DFT results

monoclinic ordered AgGaS$_{0.5}$Se$_{1.5}$ (space group #5) | DFT-HSE06 | 50th-percentile optical transition energy 6.123 eV